We ran DD-PBE0 on HSE06 geometries on a substitutional Tc impurity in diamond cubic silicon (space group #227) (charge 0, spin 1/2, about D2d symmetry, nucleus: Si with 3 Si at 2.36 Å and 1 Tc at 2.37 Å, 2.37 Å from the atom with the most spin, mean of 4 alike) and found that its Voronoi spin population of the atom is -0.003 electrons.